Within DFT (PBEsol), cubic Mg6TiO8 (space group No. 225) is found to have a formation energy of -2.83 eV per atom.

Within DFT-LDA, ScZrBi (space group P4/nmm) (remark: doubtful: it includes the strain energy of another functional's geometry) is found to have a formation energy of -0.56 eV per atom.

Within r2SCAN meta-GGA, tetragonal Cu4TiTe4 (space group No. 121) is found to have a formation energy of -0.36 eV per atom.

Within DFT (PBEsol), monoclinic AgAlSeSO8 (space group No. 8) is found to have a formation energy of -1.38 eV per atom.